First-principles data

2-atom Ti cluster on θ-TaN(0001) with a full layer of NH in the sites of the next N, lowest energy found, reactions with the surface allowed | DFT-PBEsol (remark: it reacts with the surface, and a lower structure may well be missing; an idealized termination) | shortest distance to a surface H atom 1.80 Å